- titanium aluminum carbide 312 in P6_3/mmc, Na replacing Ti (3-fold site), on 1 of 24 sublattice sites: DFT (r2SCAN) substitution energy E_sub 4.91 eV
- RbMgBi in P4/nmm, neutral vacancy on the Rb sublattice, relative to the pure elements, supercell of 24 atoms: DFT (r2SCAN) energy of formation 1.85 eV
- Pd5Cu3 in Cmmm, neutral vacancy on the Pd sublattice (site 3 of 3), 32-atom cell, Pd-rich growth conditions: DFT (PBEsol) energy of formation 1.48 eV
- Sc2NbSi2 in P4/mbm, W substituting for Nb, 1 in 6: DFT (PBEsol) density of states within about 0.4 eV of the Fermi energy 0.756 states/eV per atom